{"compound": "isolated system of one neutral germanium atom and one neutral mercury atom", "system": "lowest electronic state found, relative to the separate atoms", "method": "scalar-relativistic r²SCAN", "remark": "not checked against measurements", "interaction energy (0.8 Å apart) [eV]": 545.9, "interaction energy (0.9 Å apart) [eV]": 339.6, "interaction energy (1 Å apart) [eV]": 213.9, "interaction energy (1.1 Å apart) [eV]": 134.2, "interaction energy (1.2 Å apart) [eV]": 84.52, "interaction energy (1.3 Å apart) [eV]": 53.59}
{"compound": "isolated system of one neutral magnesium atom and one neutral silver atom", "system": "lowest electronic state found, relative to the separate atoms", "method": "scalar-relativistic CCSD(T)", "remark": "not checked against measurements", "interaction energy (1.8 Å apart) [eV]": 2.614, "interaction energy (2 Å apart) [eV]": 0.617, "interaction energy (2.2 Å apart) [eV]": -0.280, "interaction energy (2.4 Å apart) [eV]": -0.621}
{"compound": "isolated system of one neutral boron atom and one neutral tin atom", "system": "lowest electronic state found, relative to the separate atoms", "method": "scalar-relativistic r²SCAN", "remark": "not checked against measurements", "interaction energy (1.5 Å apart) [eV]": 3.713, "interaction energy (1.6 Å apart) [eV]": 1.339, "interaction energy (1.8 Å apart) [eV]": -1.491, "interaction energy (2 Å apart) [eV]": -2.727}
{"compound": "an isolated pair of neutral H and P atoms", "system": "lowest electronic state found, relative to the separate atoms", "method": "scalar-relativistic ωB97M-V", "remark": "not checked against measurements", "interaction energy (0.6 Å apart) [eV]": 34.79, "interaction energy (0.7 Å apart) [eV]": 19.42, "interaction energy (0.8 Å apart) [eV]": 9.924, "interaction energy (0.9 Å apart) [eV]": 4.119, "interaction energy (1 Å apart) [eV]": 0.622, "interaction energy (1.1 Å apart) [eV]": -1.421}
{"compound": "isolated system of one neutral scandium atom and one neutral lead atom", "system": "lowest electronic state found, relative to the separate atoms", "method": "scalar-relativistic LDA", "remark": "not checked against measurements", "interaction energy (0.3 Å apart) [eV]": 9704.3, "interaction energy (0.35 Å apart) [eV]": 6512.8, "interaction energy (0.4 Å apart) [eV]": 4478.2, "interaction energy (0.45 Å apart) [eV]": 3168.9, "interaction energy (0.5 Å apart) [eV]": 2310.5, "interaction energy (0.6 Å apart) [eV]": 1301.5}
{"compound": "isolated system of one neutral iron atom and one neutral technetium atom", "system": "lowest electronic state found, relative to the separate atoms", "method": "scalar-relativistic Hartree-Fock", "remark": "not checked against measurements", "interaction energy (2 Å apart) [eV]": 3.621}
{"compound": "isolated system of one neutral neon atom and one neutral thallium atom", "system": "lowest electronic state found, relative to the separate atoms", "method": "scalar-relativistic r²SCAN", "remark": "not checked against measurements; lacks spin-orbit coupling, which matters here", "interaction energy (2.6 Å apart) [eV]": 0.120, "interaction energy (2.8 Å apart) [eV]": 0.035, "interaction energy (3 Å apart) [eV]": -0.001}
{"compound": "isolated system of one neutral bromine atom and one neutral technetium atom", "system": "lowest electronic state found, relative to the separate atoms", "method": "scalar-relativistic LDA", "remark": "not checked against measurements", "interaction energy (0.3 Å apart) [eV]": 9349.3, "interaction energy (0.35 Å apart) [eV]": 6229.4, "interaction energy (0.4 Å apart) [eV]": 4359.0, "interaction energy (0.45 Å apart) [eV]": 3163.0, "interaction energy (0.5 Å apart) [eV]": 2258.7, "interaction energy (0.6 Å apart) [eV]": 1211.4}
{"compound": "an isolated pair of neutral N and Au atoms", "system": "lowest electronic state found, relative to the separate atoms", "method": "scalar-relativistic Hartree-Fock", "remark": "not checked against measurements", "interaction energy (0.5 Å apart) [eV]": 859.1, "interaction energy (0.6 Å apart) [eV]": 473.8, "interaction energy (0.7 Å apart) [eV]": 266.2, "interaction energy (0.8 Å apart) [eV]": 153.9, "interaction energy (0.9 Å apart) [eV]": 91.65, "interaction energy (1 Å apart) [eV]": 55.76}
{"compound": "isolated system of one neutral krypton atom and one neutral barium atom", "system": "lowest electronic state found, relative to the separate atoms", "method": "scalar-relativistic Hartree-Fock", "remark": "not checked against measurements", "interaction energy (1.4 Å apart) [eV]": 71.58, "interaction energy (1.5 Å apart) [eV]": 52.70, "interaction energy (1.6 Å apart) [eV]": 38.79, "interaction energy (1.8 Å apart) [eV]": 21.07, "interaction energy (2 Å apart) [eV]": 11.58, "interaction energy (2.2 Å apart) [eV]": 6.377}
{"compound": "isolated system of one neutral krypton atom and one neutral thallium atom", "system": "lowest electronic state found, relative to the separate atoms", "method": "scalar-relativistic ωB97M-V", "remark": "not checked against measurements; lacks spin-orbit coupling, which matters here", "interaction energy (3 Å apart) [eV]": 0.147, "interaction energy (3.25 Å apart) [eV]": 0.019, "interaction energy (3.5 Å apart) [eV]": -0.025}
{"compound": "isolated system of one neutral barium atom and one neutral gold atom", "system": "lowest electronic state found, relative to the separate atoms", "method": "scalar-relativistic PBE0", "remark": "not checked against measurements", "interaction energy (0.4 Å apart) [eV]": 9194.1, "interaction energy (0.45 Å apart) [eV]": 6438.2, "interaction energy (0.5 Å apart) [eV]": 4662.8, "interaction energy (0.6 Å apart) [eV]": 2593.6, "interaction energy (0.7 Å apart) [eV]": 1496.8, "interaction energy (0.8 Å apart) [eV]": 906.1}